Relaxed structures from a DFT study of a Si vacancy near the interface of SiO2 on Si(001) (model 3)

They can include metastable forms and reference structures, such as a clean host or a free molecule. Learned potentials proposed many of the starting structures, and made any amorphous part.

A periodic cell (H6O69Si132, charge -1, net moment 1 μB), relaxed in r2SCAN:
207
Lattice="10.8886 0 0 0 10.8886 0 0.5359 0.1607 30.0152" pbc="T T T"
O 2.847 8.225 0.171
O 8.349 2.741 0.269
Si 1.695 7.132 0.639
Si 1.329 1.335 0.748
Si 4.449 4.148 0.669
Si 3.966 9.348 0.657
Si 7.282 1.6 0.812
Si 7.508 7.434 0.815
Si 9.2 9.16 0.811
Si 9.462 3.811 0.864
Si 2.866 5.452 1.889
Si 2.868 0.072 2.002
Si 8.371 5.565 2.009
Si 0.151 8.247 2.023
Si 5.62 8.257 1.98
Si 5.723 2.819 2.103
Si 8.341 0.017 2.157
Si 0.072 2.653 2.21
Si 4.274 6.81 3.312
Si 4.266 1.426 3.364
Si 1.524 4.123 3.354
Si 9.761 6.834 3.424
Si 1.52 9.608 3.407
Si 7.03 4.22 3.452
Si 6.883 9.611 3.454
Si 9.663 1.34 3.59
Si 2.896 2.781 4.728
Si 2.934 8.205 4.714
Si 8.323 8.212 4.74
Si 5.579 0.093 4.81
Si 8.341 2.832 4.85
Si 0.213 5.48 4.784
Si 5.615 5.529 4.786
Si 0.182 10.889 4.854
Si 1.541 1.417 6.12
Si 4.253 4.139 6.111
Si 1.577 6.853 6.111
Si 6.953 1.45 6.155
Si 9.726 4.193 6.208
Si 6.989 6.885 6.166
Si 9.673 9.537 6.158
Si 4.277 9.566 6.158
Si 8.322 0.06 7.493
Si 0.174 2.755 7.499
Si 5.609 2.811 7.503
Si 2.923 5.503 7.496
Si 0.183 8.182 7.479
Si 2.877 10.924 7.472
Si 8.372 5.605 7.596
Si 5.7 8.261 7.584
Si 4.227 1.417 8.795
Si 1.547 4.109 8.82
Si 1.491 9.583 8.823
Si 9.708 1.375 8.855
Si 6.99 4.165 8.864
Si 4.289 6.864 8.874
Si 9.734 7.018 9.018
Si 7.112 9.611 9.003
Si 5.546 0.055 10.171
Si 2.867 2.721 10.199
Si 8.3 2.727 10.199
Si 11.041 5.429 10.178
Si 5.709 5.567 10.247
Si 2.836 8.195 10.182
Si 10.841 10.698 10.21
Si 8.948 8.794 10.897
Si 1.434 1.264 11.439
Si 4.279 4.116 11.514
Si 1.498 6.761 11.528
Si 7.15 6.997 11.545
Si 4.188 9.575 11.534
Si 6.87 1.383 11.551
Si 9.667 4.084 11.556
Si 10.737 8.018 12.64
Si 8.149 10.595 12.594
Si 11.027 2.63 12.816
Si 5.556 8.17 12.819
Si 2.892 5.408 12.89
Si 8.274 5.428 12.923
Si 2.774 10.885 12.909
Si 5.523 2.748 12.978
Si 9.545 1.125 13.886
Si 1.279 9.359 13.974
Si 1.524 3.995 14.188
Si 4.246 6.846 14.197
Si 6.837 9.497 14.236
Si 4.142 1.367 14.344
Si 6.935 4.106 14.32
Si 9.634 6.741 14.311
Si 10.82 10.675 15.319
Si 8.334 2.52 15.376
Si 2.693 8.121 15.421
Si 11.056 5.32 15.56
Si 5.738 5.711 15.648
Si 8.218 8.151 15.611
Si 3.01 2.937 15.727
Si 5.514 10.861 15.655
O 1.004 0.804 16.041
Si 10.033 3.531 16.66
Si 1.737 6.508 16.849
Si 3.894 9.57 16.815
Si 7.223 1.099 16.876
Si 4.179 4.59 16.852
Si 9.351 9.712 16.871
Si 0.768 1.94 17.171
O 2.28 2.543 17.203
Si 6.865 7.115 17.238
O 2.979 5.584 17.402
O 8.295 10.859 17.423
H 3.011 10.502 17.575
H 9.521 3.875 18.002
O 6.75 2.003 18.16
O 4.956 3.973 18.154
O 1.04 7.174 18.169
O 9.956 8.968 18.214
Si 5.292 8.504 18.33
O 11.168 1.184 18.521
Si 6.282 3.384 18.854
O 7.506 4.455 18.909
O 9.531 6.399 18.921
Si 10.585 7.644 18.916
Si 7.946 6.019 19.108
O 5.879 9.807 19.183
O 4.718 7.488 19.508
Si 10.909 1.196 20.105
O 5.849 3.064 20.367
O 11.012 8.08 20.421
O 9.322 1.144 20.486
O 0.673 2.549 20.679
O 7.711 6.328 20.711
Si 5.618 10.365 20.685
O 0.687 10.727 20.709
O 4.639 0.757 20.784
O 3.26 2.945 21.025
Si 4.537 7.634 21.113
Si 4.72 2.312 21.231
O 7.029 10.834 21.3
O 1.574 4.924 21.424
Si 10.922 9.393 21.359
O 3.015 7.231 21.487
O 4.909 9.163 21.522
Si 8.578 0.212 21.596
Si 1.778 3.304 21.571
O 9.347 9.677 21.639
O 5.498 6.65 21.959
Si 7.003 6.103 22.154
Si 2.314 6.042 22.328
O 6.988 4.542 22.616
O 5.224 2.502 22.764
O 0.792 9.131 22.756
O 8.709 0.931 23.032
O 1.527 2.783 23.081
O 3.466 5.233 23.129
O 1.327 6.666 23.441
O 7.691 6.949 23.362
Si 6.214 3.491 23.587
H 1.98 3.206 23.818
Si 0.656 8.047 23.943
O 10.003 7.752 24.237
O 7.228 2.568 24.442
Si 8.108 1.211 24.496
O 5.353 4.353 24.656
Si 3.939 5.121 24.659
Si 8.572 7.216 24.695
O 7.206 10.816 24.954
O 2.774 4.22 25.347
O 4.087 6.582 25.323
O 1.346 8.607 25.276
O 9.361 1.464 25.492
O 8.74 5.822 25.52
O 7.947 8.362 25.669
O 5.441 8.859 25.761
H 2.825 10.58 25.841
Si 6.897 9.568 25.951
O 0.789 2.71 26.195
Si 4.552 7.669 26.435
Si 2.134 9.427 26.428
Si 10.175 2.25 26.642
Si 2.069 3.584 26.654
O 9.368 3.623 26.985
Si 8.997 5.207 26.999
O 3.235 8.386 27.052
O 3.157 2.635 27.376
O 5.331 4.17 27.437
O 5.412 6.848 27.547
O 1.088 9.963 27.543
O 6.966 10.192 27.454
O 1.672 4.803 27.627
O 10.224 6.04 27.689
O 5.421 1.464 27.761
O 7.635 5.399 27.842
O 10.349 1.194 27.865
Si 4.615 2.837 28.045
Si 6.051 5.468 28.121
Si 6.191 0.247 28.525
Si 0.607 5.552 28.585
Si 11.057 10.8 28.583
O 9.968 9.793 29.243
O 1.397 6.752 29.326
O 5.125 10.211 29.321
H 7.771 7.359 29.391
O 7.245 0.945 29.525
O 4.483 3.134 29.631
O 10.923 4.472 29.628
O 5.801 5.388 29.725
O 1.047 0.415 29.834
H 2.409 2.484 29.828

A periodic cell (H6O69Si132), relaxed in r2SCAN:
207
Lattice="10.8886 0 0 0 10.8886 0 0.5359 0.1607 30.0152" pbc="T T T"
O 2.829 8.172 0.187
O 8.332 2.691 0.277
Si 1.667 7.087 0.644
Si 4.411 4.106 0.665
Si 3.944 9.301 0.66
Si 1.296 1.29 0.768
Si 7.259 1.554 0.815
Si 7.478 7.385 0.809
Si 9.159 9.125 0.808
Si 9.452 3.746 0.88
Si 2.814 5.395 1.892
Si 2.836 0.021 2.006
Si 8.358 5.516 1.999
Si 0.104 8.205 2.009
Si 5.596 8.202 1.986
Si 5.694 2.776 2.09
Si 8.31 10.867 2.184
Si 10.919 2.566 2.262
Si 4.238 1.383 3.345
Si 4.226 6.753 3.296
Si 1.47 4.073 3.372
Si 7.018 4.163 3.432
Si 9.731 6.788 3.425
Si 1.451 9.565 3.39
Si 6.863 9.552 3.467
Si 9.626 1.261 3.676
Si 2.853 2.717 4.71
Si 5.579 5.455 4.737
Si 2.85 8.153 4.659
Si 5.547 0.05 4.785
Si 0.163 5.443 4.811
Si 8.301 8.144 4.766
Si 8.315 2.828 4.898
Si 0.136 10.752 4.943
Si 1.472 1.388 6.115
Si 6.952 1.37 6.14
Si 4.253 4.053 6.06
Si 1.556 6.799 6.119
Si 6.9 6.832 6.129
Si 4.141 9.552 6.052
Si 9.644 4.266 6.306
Si 9.68 9.312 6.305
Si 2.932 5.42 7.418
Si 5.5 8.213 7.407
Si 2.821 10.899 7.444
Si 5.589 2.727 7.458
Si 11.009 2.756 7.488
Si 8.313 10.847 7.475
Si 8.236 5.731 7.742
Si 0.198 7.872 7.736
Si 4.207 1.368 8.768
Si 9.656 1.354 8.827
Si 1.54 4.108 8.771
Si 6.92 4.111 8.82
Si 4.225 6.815 8.818
Si 1.506 9.498 8.805
Si 6.891 9.503 8.776
Si 8.227 7.842 9.813
Si 0.211 5.708 9.863
Si 11.001 10.824 10.145
Si 5.57 10.933 10.14
Si 2.857 2.707 10.155
Si 8.309 2.767 10.159
Si 5.54 5.412 10.184
Si 2.899 8.214 10.184
Si 9.725 4.262 11.332
Si 9.581 9.296 11.272
Si 1.491 1.331 11.474
Si 6.914 1.397 11.508
Si 4.215 4.042 11.533
Si 1.538 6.789 11.463
Si 6.939 6.78 11.472
Si 4.226 9.615 11.52
Si 11.054 2.793 12.714
Si 8.24 10.743 12.668
Si 8.338 5.456 12.839
Si 10.95 8.066 12.752
Si 5.603 8.222 12.777
Si 2.901 5.434 12.859
Si 2.844 10.932 12.919
Si 5.572 2.746 12.956
Si 9.614 1.305 13.897
Si 1.414 9.428 14.059
Si 1.547 4.05 14.179
Si 4.291 6.881 14.155
Si 6.917 9.514 14.208
Si 6.99 4.148 14.271
Si 9.664 6.782 14.276
Si 4.203 1.398 14.354
Si 10.877 10.772 15.292
Si 8.383 2.621 15.412
Si 11.088 5.377 15.548
Si 2.803 8.163 15.458
Si 5.781 5.743 15.6
Si 8.267 8.174 15.605
Si 5.588 10.881 15.633
Si 3.035 2.965 15.716
O 1.049 0.869 16.062
Si 10.086 3.613 16.698
Si 4.226 4.617 16.816
Si 1.791 6.547 16.84
Si 3.995 9.61 16.84
Si 9.408 9.757 16.835
Si 7.275 1.142 16.864
Si 0.806 1.998 17.2
O 2.32 2.604 17.205
Si 6.908 7.127 17.223
O 3.028 5.608 17.369
O 8.354 10.901 17.387
H 3.093 10.564 17.545
H 9.608 3.974 18.045
O 5.017 4 18.101
O 6.784 2.015 18.155
O 1.086 7.191 18.16
O 10.037 9.008 18.158
Si 5.364 8.526 18.355
O 11.186 1.224 18.527
Si 6.319 3.405 18.842
O 7.552 4.467 18.888
O 9.557 6.455 18.904
Si 10.63 7.684 18.898
Si 7.985 6.032 19.109
O 5.973 9.815 19.203
O 4.774 7.504 19.512
Si 10.92 1.234 20.118
O 5.855 3.101 20.344
O 11.053 8.125 20.395
O 9.333 1.176 20.497
O 4.666 0.78 20.734
O 0.679 2.594 20.669
O 7.738 6.322 20.708
Si 5.652 10.392 20.691
O 0.702 10.766 20.717
O 3.27 2.959 20.994
Si 4.575 7.654 21.121
Si 4.731 2.331 21.204
O 7.042 10.879 21.332
O 1.6 4.952 21.413
Si 10.937 9.423 21.354
O 3.054 7.244 21.482
O 4.928 9.191 21.515
Si 8.598 0.232 21.606
Si 1.798 3.332 21.562
O 9.354 9.689 21.6
O 5.539 6.679 21.968
Si 7.034 6.101 22.16
Si 2.343 6.062 22.328
O 6.994 4.54 22.614
O 5.231 2.507 22.738
O 0.784 9.148 22.757
O 8.748 0.912 23.056
O 1.551 2.797 23.065
O 3.481 5.236 23.131
O 1.352 6.691 23.432
O 7.744 6.932 23.362
Si 6.219 3.482 23.58
H 1.996 3.21 23.811
Si 0.675 8.064 23.947
O 10.032 7.749 24.276
O 7.226 2.546 24.426
Si 8.101 1.186 24.503
O 5.355 4.333 24.656
Si 3.938 5.099 24.666
Si 8.597 7.204 24.713
O 7.189 10.794 24.947
O 2.771 4.188 25.342
O 4.072 6.553 25.343
O 1.385 8.636 25.263
O 9.334 1.427 25.523
O 8.753 5.812 25.546
O 7.946 8.347 25.671
O 5.433 8.825 25.759
Si 6.886 9.544 25.946
H 2.839 10.599 25.921
O 0.77 2.678 26.177
Si 4.542 7.645 26.446
Si 2.142 9.424 26.454
Si 2.05 3.549 26.642
Si 10.164 2.222 26.652
O 9.359 3.594 27.001
Si 8.977 5.175 27.02
O 3.232 8.369 27.072
O 3.129 2.595 27.375
O 5.293 4.138 27.444
O 6.944 10.163 27.452
O 1.64 4.762 27.619
O 5.397 6.822 27.561
O 1.066 9.919 27.563
O 5.4 1.43 27.777
O 7.603 5.352 27.846
O 10.187 5.992 27.756
O 10.352 1.177 27.883
Si 4.584 2.8 28.047
Si 6.021 5.434 28.125
Si 6.169 0.207 28.528
Si 0.591 5.491 28.607
Si 11.037 10.768 28.593
O 1.382 6.699 29.335
O 9.93 9.776 29.251
O 5.105 10.169 29.33
H 7.734 7.311 29.388
O 7.229 0.887 29.538
O 4.444 3.092 29.635
O 10.951 4.399 29.67
O 5.762 5.352 29.732
O 1.025 0.365 29.855
H 2.36 2.465 29.866

A periodic cell (H6O69Si132), relaxed in r2SCAN:
207
Lattice="10.8886 0 0 0 10.8886 0 0.5359 0.1607 30.0152" pbc="T T T"
O 8.319 2.702 0.25
O 2.808 8.189 0.154
Si 4.396 4.107 0.634
Si 1.652 7.097 0.604
Si 3.927 9.31 0.633
Si 1.278 1.278 0.723
Si 9.128 9.087 0.744
Si 7.245 1.56 0.772
Si 9.431 3.771 0.84
Si 7.44 7.367 0.787
Si 2.814 5.408 1.848
Si 2.824 0.029 1.977
Si 8.321 5.509 1.986
Si 0.081 8.2 1.967
Si 5.566 8.208 1.96
Si 5.673 2.77 2.054
Si 8.291 10.835 2.094
Si 0.04 2.614 2.185
Si 4.224 1.391 3.328
Si 1.493 4.083 3.323
Si 4.205 6.76 3.274
Si 1.439 9.561 3.347
Si 6.979 4.149 3.413
Si 9.717 6.785 3.388
Si 6.833 9.569 3.42
Si 9.624 1.249 3.518
Si 2.822 8.149 4.646
Si 2.853 2.735 4.702
Si 0.177 5.426 4.744
Si 5.549 5.462 4.724
Si 8.276 8.165 4.694
Si 5.524 0.057 4.772
Si 8.289 2.709 4.769
Si 0.137 10.838 4.826
Si 4.139 9.542 6.041
Si 1.497 1.37 6.101
Si 6.909 1.384 6.148
Si 9.705 4.041 6.079
Si 4.206 4.092 6.087
Si 1.508 6.811 6.104
Si 6.923 6.819 6.074
Si 9.622 9.488 6.125
Si 8.321 5.409 7.372
Si 5.524 8.212 7.379
Si 0.144 2.699 7.491
Si 5.558 2.764 7.484
Si 2.873 5.453 7.474
Si 10.985 8.136 7.475
Si 2.821 10.889 7.465
Si 8.278 10.869 7.486
Si 4.194 1.381 8.806
Si 1.511 4.079 8.83
Si 6.974 4.134 8.803
Si 9.603 6.746 8.802
Si 4.253 6.852 8.809
Si 1.452 9.516 8.825
Si 6.866 9.498 8.808
Si 9.642 1.343 8.855
Si 5.913 5.786 10.125
Si 7.928 7.814 10.108
Si 8.28 2.742 10.202
Si 2.94 2.796 10.199
Si 11.005 5.421 10.166
Si 2.847 8.175 10.182
Si 10.93 10.791 10.21
Si 5.54 10.915 10.161
Si 1.514 1.347 11.493
Si 6.872 1.392 11.55
Si 4.425 4.268 11.498
Si 1.495 6.765 11.522
Si 9.422 9.294 11.453
Si 4.254 9.514 11.537
Si 9.609 4.146 11.567
Si 10.912 8.059 12.82
Si 8.191 10.795 12.796
Si 11.049 2.71 12.874
Si 2.947 5.464 12.878
Si 5.684 8.126 12.856
Si 5.582 2.814 12.972
Si 8.247 5.532 12.985
Si 2.862 10.902 12.953
Si 9.593 1.277 14.044
Si 1.407 9.418 14.103
Si 1.589 4.054 14.211
Si 4.298 6.884 14.229
Si 6.888 9.512 14.288
Si 4.211 1.425 14.359
Si 6.976 4.159 14.378
Si 9.663 6.78 14.37
Si 10.88 10.736 15.389
Si 8.395 2.644 15.529
Si 2.797 8.172 15.519
Si 11.127 5.37 15.6
Si 5.764 5.748 15.695
Si 8.274 8.195 15.683
Si 5.575 10.918 15.685
Si 3.059 2.974 15.762
O 1.065 0.876 16.083
Si 10.123 3.624 16.78
Si 7.272 1.147 16.946
Si 4.217 4.623 16.904
Si 1.794 6.555 16.913
Si 3.984 9.641 16.881
Si 9.41 9.759 16.94
Si 0.832 1.986 17.241
O 2.347 2.585 17.247
Si 6.909 7.136 17.282
O 3.014 5.604 17.461
O 8.348 10.905 17.469
H 3.078 10.563 17.624
H 9.7 4.011 18.139
O 6.76 2 18.24
O 4.999 3.992 18.186
O 1.073 7.208 18.22
O 10.004 9.007 18.274
Si 5.359 8.542 18.383
O 11.212 1.18 18.55
Si 6.312 3.402 18.91
O 7.551 4.459 18.924
O 9.558 6.438 18.962
Si 10.62 7.674 18.977
Si 7.982 6.024 19.149
O 5.965 9.825 19.238
O 4.74 7.523 19.525
Si 10.928 1.21 20.139
O 5.861 3.106 20.418
O 9.338 1.153 20.501
O 11.045 8.102 20.479
O 0.677 2.582 20.673
O 7.725 6.317 20.742
Si 5.649 10.391 20.73
O 4.662 0.779 20.783
O 0.708 10.751 20.762
O 3.264 2.955 21.023
Si 4.55 7.657 21.135
Si 4.722 2.329 21.254
O 1.586 4.95 21.407
Si 10.94 9.418 21.417
O 7.043 10.872 21.364
O 3.026 7.256 21.493
O 4.926 9.185 21.548
Si 8.599 0.237 21.63
Si 1.784 3.331 21.571
O 9.36 9.697 21.667
O 5.502 6.654 21.962
Si 6.999 6.097 22.181
Si 2.325 6.059 22.326
O 6.98 4.539 22.647
O 5.207 2.505 22.792
O 0.794 9.152 22.819
O 8.74 0.963 23.059
O 1.52 2.809 23.074
O 3.472 5.231 23.117
O 1.343 6.673 23.445
O 7.677 6.955 23.378
Si 6.202 3.488 23.617
H 1.971 3.221 23.819
Si 0.655 8.034 23.974
O 10.004 7.71 24.241
Si 8.089 1.196 24.511
O 7.209 2.555 24.468
O 5.336 4.354 24.677
Si 3.914 5.109 24.657
Si 8.567 7.199 24.707
O 7.183 10.787 24.921
O 2.741 4.197 25.318
O 4.033 6.566 25.331
O 1.322 8.567 25.329
O 9.316 1.412 25.541
O 8.708 5.794 25.521
O 7.956 8.352 25.679
O 5.436 8.815 25.723
H 2.797 10.566 25.829
Si 6.881 9.542 25.924
O 0.751 2.678 26.165
Si 4.537 7.65 26.426
Si 2.129 9.415 26.445
Si 2.029 3.554 26.62
Si 10.152 2.22 26.655
O 9.349 3.595 26.994
Si 8.962 5.174 26.996
O 3.248 8.394 27.067
O 3.114 2.602 27.341
O 5.288 4.136 27.425
O 6.925 10.168 27.426
O 5.396 6.819 27.532
O 1.628 4.768 27.598
O 1.101 9.958 27.575
O 5.368 1.429 27.743
O 10.179 6.016 27.69
O 7.599 5.35 27.84
O 10.352 1.183 27.892
Si 4.564 2.804 28.019
Si 6.015 5.432 28.102
Si 6.15 0.217 28.495
Si 0.572 5.521 28.559
Si 11.017 10.757 28.589
O 9.905 9.727 29.182
O 1.37 6.724 29.287
O 5.098 10.178 29.309
H 7.681 7.279 29.373
O 7.212 0.919 29.482
O 4.41 3.099 29.607
O 10.903 4.448 29.623
H 2.334 2.371 29.734
O 5.754 5.35 29.707
O 0.936 0.325 29.91

A periodic cell (H6O69Si132), relaxed in r2SCAN:
207
Lattice="10.8886 0 0 0 10.8886 0 0.5359 0.1607 30.0152" pbc="T T T"
O 2.818 8.187 0.181
O 8.325 2.701 0.278
Si 1.665 7.095 0.642
Si 4.419 4.114 0.667
Si 3.938 9.308 0.661
Si 1.296 1.287 0.758
Si 7.255 1.56 0.812
Si 7.463 7.383 0.82
Si 9.161 9.11 0.797
Si 9.441 3.769 0.865
Si 2.832 5.415 1.893
Si 2.836 0.024 2.013
Si 8.34 5.519 2.009
Si 0.118 8.21 2.024
Si 5.574 8.207 1.997
Si 5.689 2.776 2.099
Si 8.305 10.849 2.147
Si 0.043 2.61 2.221
Si 4.206 6.769 3.341
Si 4.237 1.382 3.364
Si 1.491 4.09 3.358
Si 6.993 4.174 3.449
Si 9.723 6.8 3.419
Si 1.493 9.561 3.426
Si 6.847 9.56 3.453
Si 9.636 1.263 3.579
Si 2.863 2.74 4.72
Si 8.287 8.169 4.744
Si 5.539 0.03 4.808
Si 8.299 2.747 4.815
Si 0.172 5.452 4.781
Si 5.571 5.488 4.781
Si 2.866 8.155 4.783
Si 0.152 10.83 4.874
Si 1.527 1.366 6.117
Si 6.91 1.387 6.141
Si 4.201 4.109 6.101
Si 9.699 4.098 6.137
Si 1.445 6.829 6.196
Si 6.949 6.837 6.158
Si 4.273 9.508 6.198
Si 9.627 9.489 6.183
Si 8.318 0.051 7.498
Si 0.182 2.75 7.467
Si 5.533 2.723 7.459
Si 8.279 5.42 7.491
Si 2.883 5.494 7.487
Si 2.834 10.852 7.48
Si 10.849 8.102 7.639
Si 5.751 8.233 7.647
Si 4.199 1.348 8.794
Si 9.69 1.423 8.819
Si 6.912 4.045 8.808
Si 1.528 4.102 8.816
Si 1.433 9.51 8.831
Si 4.267 6.842 8.857
Si 9.403 6.729 9.085
Si 7.221 9.623 9.101
Si 5.587 0.067 10.193
Si 2.873 2.718 10.181
Si 8.29 2.734 10.2
Si 5.614 5.43 10.172
Si 11 5.394 10.192
Si 2.84 8.187 10.179
Si 10.983 10.898 10.169
Si 9.318 9.54 11.147
Si 7.223 6.751 11.25
Si 1.528 1.328 11.51
Si 4.225 4.101 11.529
Si 1.455 6.797 11.501
Si 4.234 9.561 11.508
Si 6.844 1.463 11.581
Si 9.706 4.028 11.58
Si 10.766 8.136 12.624
Si 5.752 8.168 12.626
Si 8.193 10.857 12.749
Si 11.093 2.667 12.877
Si 8.322 5.422 12.872
Si 2.889 5.474 12.86
Si 2.857 10.89 12.923
Si 5.518 2.808 13.003
Si 9.604 1.279 14.038
Si 1.333 9.418 13.992
Si 4.366 6.891 14.073
Si 1.578 4.06 14.211
Si 9.637 6.809 14.249
Si 6.894 9.504 14.181
Si 6.954 4.168 14.325
Si 4.181 1.395 14.368
Si 2.804 8.153 15.344
Si 10.879 10.727 15.365
Si 8.366 2.66 15.477
Si 11.081 5.403 15.521
Si 5.766 5.775 15.619
Si 8.255 8.194 15.6
Si 5.572 10.867 15.619
Si 3.049 2.971 15.749
O 1.06 0.863 16.075
Si 10.099 3.646 16.718
Si 4.212 4.649 16.835
Si 1.783 6.576 16.793
Si 3.96 9.588 16.787
Si 7.245 1.145 16.878
Si 9.384 9.757 16.879
Si 0.808 2.003 17.202
O 2.324 2.602 17.23
Si 6.912 7.14 17.231
O 2.994 5.629 17.367
O 8.332 10.915 17.405
H 3.05 10.524 17.507
H 9.69 4.022 18.084
O 5.009 4.061 18.13
O 1.065 7.274 18.084
O 6.713 2.013 18.159
O 9.947 9.004 18.226
Si 5.333 8.522 18.328
O 11.172 1.235 18.526
Si 6.302 3.42 18.849
O 7.558 4.457 18.88
O 9.577 6.429 18.907
Si 10.621 7.684 18.896
Si 7.998 6.022 19.105
O 5.91 9.832 19.165
O 4.747 7.506 19.491
Si 10.918 1.228 20.119
O 5.847 3.118 20.355
O 11.075 8.107 20.392
O 9.331 1.166 20.497
O 4.663 0.789 20.742
O 0.677 2.583 20.682
O 7.748 6.314 20.702
Si 5.635 10.392 20.669
O 0.703 10.755 20.705
O 3.266 2.963 21.011
Si 4.563 7.652 21.102
Si 4.729 2.338 21.214
Si 10.943 9.41 21.346
O 7.043 10.851 21.292
O 1.591 4.948 21.426
O 3.046 7.238 21.476
O 4.917 9.189 21.495
Si 8.593 0.211 21.593
Si 1.791 3.328 21.575
O 9.359 9.673 21.589
O 5.537 6.677 21.939
Si 7.031 6.106 22.15
Si 2.341 6.06 22.331
O 6.992 4.549 22.618
O 5.236 2.508 22.746
O 0.784 9.144 22.754
O 8.726 0.89 23.046
O 1.544 2.796 23.078
O 3.487 5.239 23.13
O 1.361 6.694 23.443
O 7.731 6.949 23.35
Si 6.222 3.488 23.583
H 1.991 3.211 23.823
Si 0.673 8.064 23.948
O 10.03 7.741 24.269
O 7.237 2.553 24.423
Si 8.1 1.186 24.498
O 5.355 4.333 24.662
Si 3.939 5.101 24.665
Si 8.588 7.21 24.701
O 7.181 10.803 24.954
O 2.767 4.194 25.339
O 4.075 6.554 25.346
O 1.37 8.646 25.268
O 9.341 1.428 25.509
O 8.73 5.812 25.529
O 7.948 8.356 25.665
O 5.433 8.827 25.762
Si 6.884 9.548 25.947
H 2.846 10.596 25.913
O 0.77 2.683 26.183
Si 4.543 7.646 26.449
Si 2.143 9.428 26.453
Si 10.162 2.223 26.647
Si 2.049 3.559 26.641
O 9.357 3.598 26.987
Si 8.977 5.181 27.002
O 3.23 8.368 27.069
O 3.13 2.608 27.374
O 5.303 4.142 27.447
O 6.941 10.167 27.454
O 1.644 4.774 27.618
O 5.399 6.824 27.565
O 1.081 9.935 27.571
O 10.194 6.011 27.713
O 5.388 1.433 27.777
O 7.613 5.359 27.847
O 10.344 1.173 27.878
Si 4.584 2.809 28.048
Si 6.03 5.438 28.127
Si 6.164 0.213 28.526
Si 0.584 5.514 28.587
Si 11.029 10.766 28.592
O 9.931 9.752 29.235
O 1.375 6.712 29.334
O 5.107 10.173 29.334
H 7.714 7.309 29.4
O 7.219 0.908 29.529
O 4.439 3.108 29.636
O 10.914 4.431 29.642
O 5.78 5.351 29.735
H 2.383 2.416 29.824
O 0.987 0.364 29.878
